rev-vdW-DF2//r2SCAN+rVV10 gives bis(cyclopentadienyl)ruthenium adsorbed on a-Si3N4 with 4.3 F/nm² and 4.3 NH/nm² (1.16 nm² cell) (remark: not checked against measurements; one patch of a glass that a learned potential made; the slab has a lower form) an energy of molecular adsorption, with negative values meaning bound of -0.59 eV. transition-state theory on rev-vdW-DF2//r2SCAN+rVV10 gives the reaction Mo(NMe2)3* + H2 → MoH(NMe2)2* + HNMe2 on amorphous MoO3 with 4.1 OH per nm² (a model of molybdenum's native oxide), carrying the product of O-H* + Mo(NMe2)4 → O-Mo(NMe2)3* + HNMe2 (1.46 nm² cell, gas at 10 Pa) (remark: not checked against measurements; a structure isn't fully relaxed; its electronic state is in doubt; one patch of a glass that a learned potential made; the precursor's own reaction is doubtful) an Arrhenius-form activation energy for release of the gaseous product from the surface at 250 °C of 0.47 eV and a 250 °C desorption rate constant of the gaseous product, as log10(k/s⁻¹) of 12.7. HSE06-D3(BJ)//r2SCAN+rVV10 gives tricarbonyl(trimethylenemethane)ruthenium adsorbed on a full inhibitor layer of (dimethylamino)trimethylsilane (bound by SiMe3(NMe2) + H* → SiC3H9* + C2H7N; 3.3 per nm²) on Si-OH/Ge-H-terminated Si0.5Ge0.5(100), every dimer having OH on its Si and H on its Ge, on alternate sides of the row (1.22 nm² cell) (remark: not checked against measurements; one random arrangement of the alloy) an energy of molecular adsorption, with negative values meaning bound of -0.48 eV. r2SCAN+rVV10 predicts that the reaction O-H* + Hf(NMe2)4 → O-Hf(NMe2)3* + HNMe2 (Hf(NMe2)4 = tetrakis(dimethylamido)hafnium) at a full inhibitor layer of pyridine (bound by pyridine → pyridine*; 1.9 per nm²) on disordered RuO2 layer on Ru(0001), with 3.8 OH per nm² (a model of ruthenium's native oxide) (1.57 nm² cell) (remark: not checked against measurements; one patch of a glass that a learned potential made; the reference layer relaxed to a lower form) has an ETS relative to the separated reactants of -1.65 eV, a transition-state destabilization by the inhibitor (positive if raised), inhibited minus uninhibited surface at their respective best sites of 1.68 eV, a final-state energy with products adsorbed, relative to reactants at infinite separation of -2.45 eV and a ΔE_rxn (separated reactants → separated products) of -2.48 eV. transition-state theory on r2SCAN+rVV10 gives the reaction Ru(EtCp)2 → C14H17Ru* + H* (by C-H scission, on the surface's metal atoms; Ru(EtCp)2 = bis(ethylcyclopentadienyl)ruthenium) at a full inhibitor layer of CF3C2H4SH (bound by CF3C2H4SH → C3H4SF3* + ½ H2; 5.6 per nm²) on bare (100) face of TiN (1.78 nm² cell, gas at 10 Pa) (remark: not checked against measurements; from a constrained structure, not a true saddle; with estimated vibrations) an Arrhenius activation energy for reaction from the adsorbed state (250 °C) of 6.36 eV, a log10 of the pre-exponential factor for the reaction from the adsorbed state in s⁻¹ at 250 °C of 13.5, a base-10 logarithm of the unimolecular rate constant from the adsorbed state in s⁻¹ at 250 °C of -47.7 and a log10 of the probability of reaction per gas-surface collision at 250 °C of -60.4. optB88-vdW//r2SCAN+rVV10 predicts that the reaction O-H* + SiMe2(NMe2)2 → O-SiMe2(NMe2)* + HNMe2 (SiMe2(NMe2)2 = bis(dimethylamino)dimethylsilane) on wurtzite CoO(0001) with 5.7 bridging OH per nm² (a model of native cobalt oxide) (1.40 nm² cell) (remark: not checked against measurements; this method nearly closes the oxide's gap) has a final-state energy with products adsorbed, relative to reactants at infinite separation of -1.70 eV, a ΔE_rxn (separated reactants → separated products) of -1.21 eV and a gaseous product desorption energy of 0.49 eV. transition-state theory on rev-vdW-DF2//r2SCAN+rVV10 gives the reaction O-H* + Cu(hfac)2 → O-Cu(hfac)* + Hhfac (Cu(hfac)2 = bis(hexafluoroacetylacetonato)copper) on SiOCH, modeled as methylated amorphous SiO2 with 2.8 Si-CH3 and 1.4 OH per nm² (2.90 nm² cell, gas at 10 Pa) (remark: this method missed its lab check on sticking probabilities; one patch of a glass that a learned potential made; the slab may have a lower form) an Arrhenius activation energy for reaction from the adsorbed state (250 °C) of 1.16 eV, a base-10 logarithm of the unimolecular rate constant from the adsorbed state in s⁻¹ at 250 °C of 1.5 and a log10 of the probability of reaction per gas-surface collision at 250 °C of -8.8. rev-vdW-DF2//r2SCAN+rVV10 predicts that the reaction [C5H7O2]* + MoF6 → F* + [C5H7O2]MoF5* at a full inhibitor layer of acetylacetone (enol) (bound by Hacac → C5H7O2* + ½ H2; 3.3 per nm²) on clean (110) surface of molybdenum (1.54 nm² cell) (remark: not checked against measurements; the adsorbed precursor is ionized, so this holds only at about one per cell) has a surface reaction barrier starting from the adsorbed state of 2.93 eV. transition-state theory on rev-vdW-DF2//r2SCAN+rVV10 predicts that the reaction MoO(OH)(acac)2* + H2 → (MoO(OH)(acac)2·H2)* (with its H-H bond parted) on AlN(0001), with NH2 on three in four of the top Al atoms and NH3 on the rest, carrying the product of N-H* + MoO2(acac)2 → N-MoO(OH)(acac)2* (1.00 nm² cell, gas at 10 Pa) (remark: not checked against measurements; the path was followed in a higher electronic state; the polar slab has an unscreened field; the precursor's own reaction is doubtful; the reference surface relaxed to a lower form; with estimated vibrations) has a base-10 logarithm of the unimolecular rate constant from the adsorbed state in s⁻¹ at 250 °C of -3.1. r2SCAN+rVV10 predicts that the reaction C6H15OSi* + H2O → C6H16OSi + OH* at a full inhibitor layer of butyl(dimethylamino)dimethylsilane (bound by SiMe2(nBu)(NMe2) + H* → SiC6H15* + C2H7N; 2.5 per nm²) on amorphous HfO2 with 6.7 OH per nm² (1.19 nm² cell) (remark: crowded by its periodic images; one patch of a glass that a learned potential made) has a net Bader charge of the reacting Hf atom at the TS of 2.74 e and a net Bader charge of the reacting H atom at the TS of 0.64 e. r2SCAN+rVV10 gives the reaction Hf(NMe2)4 → C8H23HfN4* + H* (by C-H scission, on the surface's metal atoms; Hf(NMe2)4 = tetrakis(dimethylamido)hafnium) at a full inhibitor layer of aniline (bound by aniline → C6H6N* + ½ H2; 4.0 per nm²), less one molecule per cell, on ruthenium (0001) surface with an ordered (2×2) oxygen adlayer in hcp hollows at 1/4 monolayer coverage (1.76 nm² cell) (remark: not checked against measurements) an ETS relative to the separated reactants of -0.26 eV, a surface reaction barrier starting from the adsorbed state of 0.92 eV, a transition-state destabilization by the inhibitor (positive if raised), inhibited minus uninhibited surface at their respective best sites of 2.28 eV and a final-state energy with products adsorbed, relative to reactants at infinite separation of -0.45 eV. r2SCAN+rVV10 predicts that dimethylbis(methylcyclopentadienyl)hafnium adsorbed on a full inhibitor layer of aniline (bound by aniline → C6H6N* + ½ H2; 2.7 per nm²), less one molecule per cell, on clean (110) surface of tungsten (1.48 nm² cell) (remark: not checked against measurements) has an energy of molecular adsorption, with negative values meaning bound of -1.19 eV. optB88-vdW//r2SCAN+rVV10 gives the reaction [C6H5N]H* + Hf(NMe2)4 → [C6H5N]Hf(NMe2)3* + HNMe2 (Hf(NMe2)4 = tetrakis(dimethylamido)hafnium) at a full inhibitor layer of aniline (bound by aniline → C6H6N* + ½ H2; 3.4 per nm²) on bare WC(0001), ending in W (0.88 nm² cell) (remark: not checked against measurements; the layer has a lower form) an ETS relative to the separated reactants of -0.83 eV, a final-state energy with products adsorbed, relative to reactants at infinite separation of -1.81 eV and a ΔE_rxn (separated reactants → separated products) of -0.84 eV. optB88-vdW//r2SCAN+rVV10 predicts that the reaction HfCl4 → HfCl3* + Cl* at a full inhibitor layer of FC6H4NH2 (bound by FC6H4NH2 → C6H5NF* + ½ H2; 5.4 per nm²), less one molecule per cell, on bare Cu(111) (1.48 nm² cell) (remark: not checked against measurements; the inhibitors move aside, over an unknown barrier; the top may be a constrained point on the way into the layer) has an ETS relative to the separated reactants of 0.49 eV, a surface reaction barrier starting from the adsorbed state of 1.03 eV and a transition-state destabilization by the inhibitor (positive if raised), inhibited minus uninhibited surface at their respective best sites of 1.20 eV. transition-state theory on rev-vdW-DF2//r2SCAN+rVV10 gives MoF6 adsorbed on rutile SnO2(110), hydroxylated (terminal OH: 4.7 nm⁻², bridging OH: 4.7 nm⁻²) (1.29 nm² cell, gas at 10 Pa) (remark: not checked against measurements; includes a surface proton's move; sensitive to the slab's thickness) a common logarithm of the fraction of sites occupied by the intact molecule at equilibrium at 250 °C, disregarding reactions of -5.6. transition-state theory on HSE06-D3(BJ)//r2SCAN+rVV10 predicts that tetrakis(dimethylamido)hafnium adsorbed on a full inhibitor layer of butanethiol (bound by BuSH + NH2* → C4H9S* + NH3; 3.4 per nm²) on Si(100)-(2×1):NH2,H (one pair per dimer, NH2 confined to one side of the dimer row) (1.18 nm² cell, gas at 10 Pa) (remark: not checked against measurements; with estimated vibrations) has a common logarithm of the fraction of sites occupied by the intact molecule at equilibrium at 250 °C, disregarding reactions of -9.5. transition-state theory on HSE06-D3(BJ)//r2SCAN+rVV10 gives the reaction O-H* + Ru(EtCp)(dmpd) → O-Ru(dmpd)* + EtCpH (Ru(EtCp)(dmpd) = (2,4-dimethylpentadienyl)(ethylcyclopentadienyl)ruthenium) on Cu2O(100) with 5.6 bridging OH per nm² (a model of copper's native oxide) (1.43 nm² cell, gas at 10 Pa) (remark: r2SCAN+rVV10 missed its lab check on sticking probabilities; a higher saddle may lie on the way; an upper limit; crowded by its periodic images) a log10 of the site-normalized net reaction rate in s⁻¹ at 150 °C, with competing channels neglected of -11.7, a log10 of the site-normalized net reaction rate in s⁻¹ at 250 °C, with competing channels neglected of -9.5, a log10 of the site-normalized net reaction rate in s⁻¹ at 350 °C, with competing channels neglected of -8.3 and a log10 of the site-normalized net reaction rate in s⁻¹ at 450 °C, with competing channels neglected of -7.3. transition-state theory on rev-vdW-DF2//r2SCAN+rVV10 gives the reaction Ru(PhEt)(Et-chd) → Ru(PhEt)* + Et-chd (Ru(PhEt)(Et-chd) = (1-ethyl-1,4-cyclohexadiene)(ethylbenzene)ruthenium) on amorphous Al2O3 surface with an OH density of 7.2 nm⁻² (1.11 nm² cell, gas at 10 Pa) (remark: this method missed its lab check on sticking probabilities; a lower path may exist; an upper limit; from a constrained structure, not a true saddle; one patch of a glass that a learned potential made; the slab has a lower form; with estimated vibrations) a log10 of the probability of reaction per gas-surface collision at 250 °C of -21.2. transition-state theory on HSE06-D3(BJ)//r2SCAN+rVV10 predicts that the reaction O-H* + Hf(NEtMe)4 → O-Hf(NEtMe)3* + HNEtMe (Hf(NEtMe)4 = tetrakis(ethylmethylamido)hafnium) on amorphous InGaZnO4 with 6.9 OH per nm² (2.33 nm² cell, gas at 10 Pa) (remark: r2SCAN+rVV10 missed its lab check on sticking probabilities; one patch of a glass that a learned potential made; other bonds change too; the slab has a lower form) has a log10 of the reverse rate constant in s⁻¹ at 250 °C of 7.4 and a log10 of the probability of reaction per gas-surface collision at 250 °C of 0.0. r2SCAN+rVV10 gives the reaction [C6H6N]* + Ru(EtCp)2 → EtCp* + [C6H6N]Ru(EtCp) (Ru(EtCp)2 = bis(ethylcyclopentadienyl)ruthenium) at a full inhibitor layer of aniline (bound by aniline + OH* → C6H6N* + H2O; 3.3 per nm²), less one molecule per cell, on hydroxylated (0001) surface of hexagonal La2O3 with 10.0 OH groups per nm² (1.20 nm² cell) (remark: not checked against measurements; the slab has a lower form; the surface has many forms, and lower ones may exist) a ΔE_rxn (separated reactants → separated products) of 2.84 eV. transition-state theory on rev-vdW-DF2//r2SCAN+rVV10 predicts that tetrakis(dimethylamido)hafnium adsorbed on a full inhibitor layer of pyridine (bound by pyridine → C5H4N* + ½ H2; 4.2 per nm²), less one molecule per cell, on clean (111) surface of platinum (1.67 nm² cell) (remark: not checked against measurements; with estimated vibrations) has a log10(k_des/s⁻¹) for molecular desorption at 150 °C of 12.4. transition-state theory on r2SCAN+rVV10 gives the reaction Ru(EtCp)2 → Ru(EtCp)* + EtCp* (Ru(EtCp)2 = bis(ethylcyclopentadienyl)ruthenium) at a full inhibitor layer of aniline (bound by aniline → C6H6N* + H*; 2.7 per nm²), less one molecule per cell, on adsorbate-free (010) face of NiSi (Miller indices referred to the Pnma cell with b shortest) (1.13 nm² cell, gas at 10 Pa) (remark: not checked against measurements; crowded by its periodic images; from a constrained structure, not a true saddle; the slab has a lower form; with estimated vibrations) a log10 of the site-normalized net reaction rate in s⁻¹ at 150 °C, with competing channels neglected of 0.1, a log10 of the site-normalized net reaction rate in s⁻¹ at 250 °C, with competing channels neglected of -0.1 and a log10 of the site-normalized net reaction rate in s⁻¹ at 350 °C, with competing channels neglected of -0.5. rev-vdW-DF2//r2SCAN+rVV10 gives H2O adsorbed on a full inhibitor layer of acetic acid (bound by AcOH → C2H3O2* + ½ H2; 6.8 per nm²) on clean (0001) surface of cobalt (1.47 nm² cell) (remark: r2SCAN+rVV10 missed its lab check on layers' densities and losses) an energy of molecular adsorption, with negative values meaning bound of -0.54 eV.